Computed values

spinel CuV2S4, (110) in-plane biaxial strain of -1% by MACE-MPA-0 (machine-learned potential) => volume 17 Å3/atom
InGaAs2 (space group P3m1) by PBEsol => volume 25 Å3/atom
HfZr5N6 (space group Cm), -1.6% biaxial strain in the (001) plane by PBEsol => length of lattice vector a 11.96 angstrom, cell length b 3.107 angstrom, unit cell dimension c 7.790 angstrom, volumetric mass density 8.661 g/cm³, average nearest-neighbor distance 2.234 angstrom, minimum first-shell coordination distance d_min of Zr 2.235 angstrom
LaYAl2O6 (space group I-42m), [100] axis strained uniaxially by -2.4% by PBE => computed band gap 3.5 eV